Computed values

The Si_Hf–Al_Hf center in baddeleyite-type HfO₂ (charge 0, spin 1/2, about C1 symmetry, nucleus: Hf with 7 O at 2.05 to 2.20 Å, 2.2 Å from the atom with the most spin) was studied in DFT-HSE06 (remark: a lower, rearranged state exists; the isotropic part lacks core polarization), where its isotropic ¹⁷⁷Hf hyperfine coupling a equals -18.3 MHz and its axial ¹⁷⁷Hf hyperfine coupling b (A∥ = a + 2b) equals -0.95 MHz.